* Ni2ZrSn [Fm-3m]: HSEsol Debye temperature (ΘD) 364 K; vs observed: Debye temperature 318 K (Heusler)